Calculated properties

Calculations on Mo4GaGeC2 in P-6m2 (-4.5% [0001] uniaxial strain, lateral dimensions fixed) with r2SCAN yield a N(E) within ~0.2 eV of EF of 0.482 states/eV per atom, a strain energy of 29.34 meV per atom and a uniaxial stress (+ tensile, − compressive) of -15.88 GPa.
Calculations on the niobium selenide Nb2Se3 in P2_1/m (+2.4% biaxial strain parallel to (100)) with HSE06 yield a N(E) within ~0.2 eV of EF of 0.326 states/eV per atom, a strain energy of 12.38 meV per atom and an average in-plane stress (tensile positive) of 3.743 GPa.
With PBEsol, we obtain for La2Ni4Sb2CN in C2/m (+1.5% [010] uniaxial strain) a N(E) within ~0.2 eV of EF of 0.749 states/eV per atom, a strain energy of 1.238 meV per atom and a uniaxial stress (+ tensile, − compressive) of 1.631 GPa.
With HSE06, we obtain for Ti2Co3NiSiGe3 in P1 (+2% [100] uniaxial strain) a N(E) within ~0.2 eV of EF of 0.426 states/eV per atom, a strain energy of 4.006 meV per atom and a uniaxial stress (+ tensile, − compressive) of 4.491 GPa.